First-principles data

Calculations on RbCuZrTe₃ (Cmcm) with r²SCAN yield a magnetic moment of 0.00 μB/atom.

Calculations on GaTeI (Pnnm) with r²SCANh yield a volume of 37.9 A^3/atom.

With r²SCAN+rVV10, we obtain for Hg3(BO3)2 (P-1) a ΔH_f of -1.36 eV per atom.

Calculations on Ba₅Ti₃O₁₁ (Amm2) with r²SCAN yield a magnetic moment of 0.00 μB/atom.

With r²SCAN+rVV10, we obtain for OH₂SeCl₂ (P1) a volume of 17.4 A^3/atom.

Calculations on Ca₂CdWO₆ (P2₁/c) with r²SCAN yield a magnetic moment of 0.00 μB/atom.

Calculations on Mn₄SnSb₃ (P6₃/mmc) with r²SCAN yield a maximum local magnetic moment of 3.89 μ_B, a net magnetization of 0.98 T, an absolute value of the spin polarization at E_F of 14 % and an energy gain of the FM state over the most stable alternative spin configuration of 86 meV per magnetic atom.

Calculations on CaCu5-type LaNi5 (P6/mmm) with GGA-PBEsol yield a density ρ of 8.75 g/cm³ and an electronic density of states at the Fermi level N(E_F) of 0.92 per eV per atom. In experiments on it, the density is 8.27 g/cm³ (CaCu5 type, calculated from unit cell).